Calculations on a neutral C vacancy in GeSiC2 in P-4m2 (32-atom cell) with DFT (PBE) (remark: doubtful: the moment doesn't fit the electron count, so bands are partly filled on this k-mesh) yield a total spin magnetic moment of the cell of 0.970 μ_B and a max. atomic spin moment ms of 0.113 μ_B. Calculations on C16 Zr2Ni in I4/mcm with r2SCAN meta-GGA yield an average DOS within approximately ±0.4 eV of the Fermi level of 1.049 states/eV per atom. Calculations on Bi substituting for Pb in A15 Nb3Pb in Pm-3n (1 in 8) with DFT (PBEsol) (remark: doubtful) yield an average DOS within approximately ±0.4 eV of the Fermi level of 1.011 states/eV per atom. With DFT (PBEsol), we obtain for the Co1 Fe3(100) surface in #51 (4.0 Å film) an average DOS within approximately ±0.2 eV of the Fermi level of 1.091 states/eV per atom, a spin polarization around the Fermi energy of -50.08 % and a max. atomic spin moment ms of 2.712 μ_B. With r2SCAN meta-GGA, we obtain for SnSi2O6 in C2 (remark: doubtful: it includes the strain energy of another functional's geometry) a mixing enthalpy with respect to P3121 SiO2 and P3121 SnO2 of 7.628 meV/atom. Calculations on the Cd2 Mg1 S3(11-20) surface in #156 (8.2 Å film) with DFT (PBEsol) yield an average nearest-neighbor distance ⟨dNN⟩ of 2.434 angstrom, a separation of the film's two opposite outermost atomic planes of 6.564 angstrom and a shortest interatomic contact of 2.377 angstrom. Calculations on a (0001) film of Pb (about 12 Å thick) with DFT (PBEsol) yield a computed energy band gap of 0.0 eV. With DFT (PBEsol), we obtain for the ordered W0.4Mo0.6(110) surface in #12 (12.6 Å film) an average nearest-neighbor distance ⟨dNN⟩ of 2.621 angstrom, a separation of the film's two opposite outermost atomic planes of 11.35 angstrom and a shortest interatomic contact of 2.506 angstrom. With DFT (PBE), we obtain for bcc Sr a B0 of 12 GPa. In experiments on Sr (Fm-3m), the bulk modulus is 11.96 GPa (298 K). With HSE03, we obtain for the wurtzite HgTe(10-10) surface (4.0 Å film) a computed direct gap Eg,dir of 1.443 eV. Experiment gives bulk HgTe (F-43m) a band gap of 0.0 eV (300 K). Calculations on the Mo2 Ta1 W1(110) surface in #225 (9.1 Å film) with DFT (PBE) yield a work function φ of 4.6 eV. Calculations on B2 Ga2 P1 Sb3 in #42 with DFT (PBE) yield a D_calc of 5.387 g/cm3, an average nearest-neighbor distance ⟨dNN⟩ of 2.249 angstrom, a unit cell dimension a of 7.732 angstrom, a cell length b of 7.835 angstrom, a c of 11.34 angstrom and an average nearest-neighbor distance around P (CN = 4) of 2.201 angstrom. Calculations on a sheet of 2H-WTe2 (1 layer) with GLLB-SC yield a conduction-band effective mass of 0.28 m_e. Calculations on In5P4As in I-4m2 with MACE-MPA-0 (machine-learned potential) yield a c44 of 36.79 GPa, a Poisson's ratio (Hill) of 0.320, a Vickers hardness predicted by an empirical model of 4.067 GPa, a longitudinal sound speed in the polycrystalline material of 4.644 km s⁻¹, a polycrystalline shear wave velocity of 2.391 km s⁻¹ and a Debye temperature derived from elastic moduli of 264.9 K. With r2SCAN+rVV10, we obtain for a sheet of rhombohedral Sb2Se3 in R-3m (1 layer) a computed energy band gap of 0.8 eV. When bulk Sb2Se3 (phase not stated) is measured, the band gap is 1.2 eV (direct, approximate value). With MACE-MPA-0 (machine-learned potential), we obtain for the (100) surface of InGaAlAs3 in Imm2 (8.3 Å film) a surface energy per unit area of 0.5 J m-2.